Simulation summary

HSE06@PBE gives ordered Ga₀.₆Al₀.₄P₀.₈As₀.₂ in Cm a computed electronic band gap of 2.13 eV.
PBEsol predicts that a neutral antimony vacancy in TiGeSb in P4/nmm (24-atom supercell, elemental reference states) has a formation enthalpy of 2.86 eV.
PBEsol gives the (010) surface of ZrTiNbN₃ in Imm2 (slab thickness = 4.4 Å) an average DOS within approximately ±0.2 eV of the Fermi level of 0.521 states/eV per atom.
PBE predicts that the (001) surface of C49 TiSi₂ in Cmcm (slab thickness = 5.4 Å) has a work function of 4.43 eV. As measured, TiSi2 (Fddd) has a work function of 3.95 eV.
r2SCAN+rVV10 gives rutile-type MoO₂ an average DOS within approximately ±0.2 eV of the Fermi level of 0.321 states/eV per atom.
WC gives a sheet of Ge4Se3S an ionization potential of 4.46 eV.
PET-OMAD-S (machine-learned potential) predicts that InGaNAs in P3m1 has an elastic constant C44 of 20.77 GPa.
PBEsol gives ordered Sn₀.₁₂₅Si₀.₃₇₅Ge₀.₅ in Amm2 (+2.4% biaxial strain in the (001) plane) an a of 4.105 Å, a b lattice parameter of 8.238 Å and a c of 11.13 Å.
PBEsol predicts that a neutral niobium vacancy (site 2 of 2) in ordered Na₀.₅Li₀.₅NbO₃ in R3 (40 atoms per supercell) has a computed largest eigenvalue gap in the neighborhood of the Fermi level of 1.142 eV and a computed HOMO-LUMO energy gap ΔEHL of 0.770 eV.
LDA gives Ga substituting for Ti in rutile TiO2 in P42/mnm (under +1.2% of biaxial strain in the (001) plane, 1 in 8) a computed largest eigenvalue gap in the neighborhood of the Fermi level of 1.834 eV and a computed HOMO-LUMO energy gap ΔEHL of 0.000 eV. As measured, undoped TiO2 (rutile, P42/mnm) has a band gap of 3.0 eV (direct).
AM05 gives Mo₂Si₃C₅ in R3m an average DOS within approximately ±0.4 eV of the Fermi level of 0.349 states/eV per atom.
PBEsol predicts that a neutral Ge vacancy in Ta6SnGe in Pm-3 (32-atom cell) has an avg. 1NN radial relaxation around the defect (+ outward, − inward) of 0.058 Å and a maximum host-atom displacement of 0.065 Å.